First-principles data

Mg2ZnGa5 (space group Cmmm)
functional: GGA-PBEsol
compression modulus: 58 GPa

MnHg2MgTe4 (space group P-4m2)
functional: PET-OMat-S (machine-learned potential)
remark: not the ground state
compression modulus: 35 GPa